Formula & Symmetry & Theory & Result & experiment \\
\hline
KAsP$_{2}$O$_{7}$ & #5 & DFT (r2SCAN) & mass per unit volume 2.98 g/cc; energy relative to competing phases 39 meV atom⁻¹; cohesive energy 4.86 eV per atom & - \\
Pd$_{2}$AgCd & #139 & DFT (r2SCAN) & mass per unit volume 10.91 g/cc; energy relative to competing phases -11 meV atom⁻¹; cohesive energy 3.33 eV per atom; density of states at the Fermi level 0.22 per eV per atom & - \\
HfNbONS$_{2}$ & #160 & r²SCAN+rVV10 & mass per unit volume 6.39 g/cc; energy relative to competing phases 84 meV atom⁻¹; cohesive energy 6.47 eV per atom & - \\
TaMo$_{3}$ & #123 & DFT (r2SCAN) & mass per unit volume 12.07 g/cc; energy relative to competing phases 15 meV atom⁻¹; cohesive energy 6.34 eV per atom; density of states at the Fermi level 0.41 per eV per atom & - \\
Pb$_{4}$Cu$_{2}$Se$_{3}$S$_{2}$ & #164 & DFT (r2SCAN) & mass per unit volume 7.71 g/cc; energy relative to competing phases 62 meV atom⁻¹; cohesive energy 3.44 eV per atom & - \\
inverse perovskite potassium auride oxide & - & DFT (r2SCAN) & mass per unit volume 3.85 g/cc; cohesive energy 2.59 eV per atom & - \\
TlGa$_{5}$Te$_{8}$ & #119 & r²SCAN+rVV10 & mass per unit volume 5.84 g/cc; energy relative to competing phases 42 meV atom⁻¹; cohesive energy 3.02 eV per atom & - \\
PdSeS & #29 & r²SCAN+rVV10 & mass per unit volume 5.84 g/cc; energy relative to competing phases 18 meV atom⁻¹; cohesive energy 3.72 eV per atom & - \\
LiPd$_{2}$Ga & #194 & DFT (r2SCAN) & mass per unit volume 7.60 g/cc; energy relative to competing phases 188 meV atom⁻¹; cohesive energy 3.67 eV per atom; density of states at the Fermi level 0.30 per eV per atom & - \\
Mg2W3O8 & P213 & DFT (r2SCAN) & mass per unit volume 7.87 g/cc; energy relative to competing phases 147 meV atom⁻¹; cohesive energy 6.15 eV per atom & - \\
LiNi7O8 & P-1 & DFT (r2SCAN) & mass per unit volume 6.41 g/cc; energy relative to competing phases 14 meV atom⁻¹; cohesive energy 4.81 eV per atom; density of states at the Fermi level 0.38 per eV per atom & - \\
VRe4N3 & P-6m2 & DFT (r2SCAN) & mass per unit volume 16.25 g/cc; energy relative to competing phases 10 meV atom⁻¹; cohesive energy 6.55 eV per atom; density of states at the Fermi level 0.29 per eV per atom & - \\
ThSiC$_{2}$ & #122 & DFT (r2SCAN) & mass per unit volume 8.42 g/cc; energy relative to competing phases 290 meV atom⁻¹; cohesive energy 6.59 eV per atom & - \\
nickel monoboride & #63 & DFT (r2SCAN) & mass per unit volume 7.31 g/cc; energy relative to competing phases 2 meV atom⁻¹; cohesive energy 5.67 eV per atom; density of states at the Fermi level 0.26 per eV per atom & density 7.13 g/cm³ (CrB type) \\
SrAg$_{4}$Sb$_{2}$ & #166 & r²SCAN+rVV10 & mass per unit volume 7.86 g/cc; energy relative to competing phases 16 meV atom⁻¹; cohesive energy 3.24 eV per atom; density of states at the Fermi level 0.14 per eV per atom & - \\
Mg$_{11}$CdO$_{12}$ & #123 & hybrid DFT (HSE06) & mass per unit volume 4.07 g/cc; energy relative to competing phases 41 meV atom⁻¹ & - \\
ZrTaB4 & P6/mmm & DFT (r2SCAN) & mass per unit volume 9.05 g/cc; energy relative to competing phases 13 meV atom⁻¹; cohesive energy 7.29 eV per atom; density of states at the Fermi level 0.21 per eV per atom & - \\
Sr$_{2}$Mg$_{2}$Ta$_{3}$Fe$_{2}$Ni$_{2}$Sb$_{5}$S$_{2}$ & #119 & DFT (r2SCAN) & mass per unit volume 7.40 g/cc; cohesive energy 4.55 eV per atom; density of states at the Fermi level 0.174 per eV per atom & - \\
Tl$_{4}$CaO$_{3}$ & #12 & DFT (r2SCAN) & mass per unit volume 8.70 g/cc; cohesive energy 3.61 eV per atom & - \\
Bi$_{4}$WO$_{8}$Te & #46 & DFT (r2SCAN) & mass per unit volume 9.29 g/cc; energy relative to competing phases 7 meV atom⁻¹; cohesive energy 4.53 eV per atom & - \\
CaPdCu3Bi & R3m & DFT (r2SCAN) & mass per unit volume 8.94 g/cc; energy relative to competing phases 136 meV atom⁻¹; cohesive energy 3.63 eV per atom; density of states at the Fermi level 0.048 per eV per atom & - \\
ZnIn2GeN4 & I-4 & r²SCAN+rVV10 & mass per unit volume 6.66 g/cc; energy relative to competing phases 33 meV atom⁻¹; cohesive energy 4.02 eV per atom & - \\
BaTi$_{2}$VCo$_{3}$Sb$_{4}$ & #160 & DFT (r2SCAN) & mass per unit volume 7.04 g/cc; energy relative to competing phases 74 meV atom⁻¹; cohesive energy 4.25 eV per atom; density of states at the Fermi level 0.12 per eV per atom & - \\
half-Heusler ScPtSb & - & DFT (r2SCAN) & mass per unit volume 9.38 g/cc; energy relative to competing phases -265 meV atom⁻¹; cohesive energy 5.39 eV per atom & - \\